1. zinc-blende GaAs (F-43m), Mg on Ga's site next to a vacancy of As, charge +1, spin 1/2, about C3v symmetry, nucleus: Ga with 4 As at 2.46 to 2.48 Å, 3.82 Å from the atom with the most spin, mean of 6 alike: HSE06 (remark: this charge is never the stable one; not fully relaxed) net spin on the atom (in its Voronoi cell) 0.008 electrons, net s spin on the atom (in its PAW sphere) 0.002 electrons, net p spin on the atom (in its PAW sphere) 0.003 electrons, net d spin on the atom (in its PAW sphere) 0.001 electrons
2. amorphous ternary oxide containing gallium and zinc in a mole ratio of 2 to 1, 24 Zn atoms, defect-free, melt-quenched sample 7: r²SCAN (remark: not checked against measurements; a learned potential made the glass) mean initial-state Zn 1s binding-energy shift (of the 21 bonded to 4 O, relative to the mean of all) 0.04 eV, mean initial-state Zn 1s binding-energy shift (of the 3 bonded to 5 O, relative to the mean of all) -0.30 eV
3. an extra Ta atom in amorphous W39Si23N38, relaxed from the largest voids, mean over sites: PBEsol on r²SCAN geometries (remark: the same calculation in r2SCAN missed its lab check; a learned potential made the glass; the glass settled further at some sites; other atoms move most in some hops; single hops understate the barrier to diffusion) barrier of the easiest single hop 1.82 eV, solution energy at the easiest hop's saddle (against bulk Ta) 0.89 eV
4. cubic dysprosium oxide, interstitial Ar (Ar_i): r²SCAN (remark: the guest may have taken a host atom's site; this charge state isn't settled) distance from the Ar atom to its nearest neighbour, Dy (charge +2) 2.57 Å, distance from the Ar atom to its nearest neighbour, Dy (charge +1) 2.52 Å
5. hydroxylated α-cristobalite SiO2(101) (single silanols, 4.9 OH/nm²), band of the O-H stretch of weakly hydrogen-bonded OH bonded to Si (one mode per cell) at the reacting site after the step O-Ru(C5H5)(CO)2* + H2O → O-Ru(OH)(CO)2* + CpH (earlier: RuCpEt(CO)2 binds at O-H and loses Et as C2H6), 1.6 nm² surface cell: GGA-PBEsol (remark: not checked against measurements; the product may have lower forms) infrared intensity (per cell, field normal to the surface) 11 km/mol
6. amorphous ternary oxide containing indium and gallium in a mole ratio of 1 to 1, In atom (with a share of the trapped electrons; neighbours O at 2.13, 2.14, 2.24 and 2.35 Å; nearest metal In at 2.79 Å; 2.84 Å from the defect) at interstitial H (charge -1; as a hydroxyl; nearest metals Ga at 2.6 Å, In at 2.7 Å, In at 2.9 Å, In at 2.9 Å and Ga at 2.9 Å): r²SCAN ΔSCF (remark: not checked against measurements; a learned potential made the glass; metals trap two of the electrons, and in HSE06 such forms are almost never as stable as charge +1; without the cell's charged background, about 0.2 eV higher per unit of positive charge) core-level In 3d binding-energy shift (relative to its element's mean in the defect-free film) -0.26 eV
7. Ta2O5 in the amorphous state, reaction Ta-O + CH3OH → Ta-OCH3 + H-O of one molecule with one Ta-O bond, for one representative 1.84 Å Ta–O bond, attacked Ta coordinated by 6 O, leaving O by 2 Ta, Ta–O–Ta angle 145°: PBE0-D3(BJ) on r²SCAN+rVV10 geometries (remark: a learned potential made the glass; the attacked bond doesn't fully break; a higher saddle may lie on the way; the search may have missed a lower form) computed gap of the cell at Γ (at the transition state) 5.32 eV
8. subsurface N interstitial at the Sc-terminated ScSi(010) surface, axes c < a < b, the most weakly bound atom of an adsorbed layer of 10.3 N atoms/nm² (6 per cell), with the others left on the surface, most stable site 2.15 to 4.3 Å deep: rev-vdW-DF2 (remark: this method missed its lab check on pure metals; a host atom moved far off its site) energy relative to N on the surface 0.48 eV